Fe13Co3 (P4/mmm) / AM05 / DOS within ~0.4 eV of E_F: 0.793 states/eV per atom / spin polarization near E_F: 9.20 % / maximum site-projected spin moment: 2.431 Bohr magnetons